At the PET-OMat-S (machine-learned potential) level, KAgCl3 (space group C2/c) (remark: doubtful: it relaxed to a cell whose proportions differ from the given one's by over 8%) shows a lowest optical phonon at the zone centre (negative if imaginary) of 41.44 cm⁻¹.

At the MACE-MPA-0 (machine-learned potential) level, InSrBa2O (space group P4/mmm, #123) shows a lowest optical phonon at the zone centre (negative if imaginary) of 46.72 cm⁻¹.

According to GGA-PBEsol, PuRh3 (space group Pm-3m) (+3.6% biaxial strain in the (111) plane) has a lowest optical phonon at the zone centre (negative if imaginary) of 59.27 cm⁻¹.

According to EAM (force field), Co5Ta4 (space group I4/mmm, #139) has a lowest optical phonon at the zone centre (negative if imaginary) of 102.8 cm⁻¹.